With HSE06 ΔSCF on r2SCAN geometries, we obtain for a Ga atom (with a share of the trapped electrons; neighbours O at 1.89, 1.89 and 1.91 Å; nearest metal Ga at 2.41 Å; 1.41 Å from the defect) at an O vacancy (charge 0; the missing O was bonded to 3 Ga and 1 Zn; nearest metals Ga at 1.4 Å, Ga at 1.8 Å, Zn at 2.6 Å, Ga at 2.8 Å and Ga at 3.5 Å) in a-Ga-Zn-O (cation ratio Ga:Zn = 5:1) (remark: not checked against measurements; a learned potential made the glass; includes a lasting rearrangement of the glass) a core-level Ga 2p binding-energy shift (relative to its element's mean in the defect-free film) of -0.59 eV.
Calculations on the complex formed by a substitutional Be impurity at the Ga site and a substitutional S impurity at the O site in monoclinic Ga2O3 (charge -1, on the Ga site with 4 O at 1.84 to 1.87 Å and the O site with 3 Ga at 1.84 to 1.94 Å, atom: Ga with 5 O at 1.94 to 2.11 Å and 1 S at 2.26 Å, 2.3 Å from the defect) with HSE06 ΔSCF on r2SCAN geometries (remark: such values missed their lab check, which had only other elements) yield a core-level Ga 2p binding-energy shift (relative to the same site in the perfect crystal) of -0.48 eV and a core-level Ga 2p binding-energy shift (relative to the mean over Ga's sites in the perfect crystal) of -0.52 eV.
Calculations on a Ga atom (with a share of the trapped electrons; neighbours O at 1.88, 1.90 and 1.95 Å; nearest metal In at 2.63 Å; 1.7 Å from the defect) at an O vacancy (charge 0; the missing O was bonded to 1 In, 2 Ga and 1 Zn; nearest metals In at 1.6 Å, Ga at 1.7 Å, Ga at 2.3 Å, Zn at 2.8 Å and Ga at 3.4 Å) in In-Ga-Zn oxide (amorphous, 2:3:1 metal atomic ratio) with LAK ΔSCF on r2SCAN geometries (remark: not checked against measurements; a learned potential made the glass) yield a core-level Ga 2p binding-energy shift (relative to its element's mean in the defect-free film) of -0.66 eV.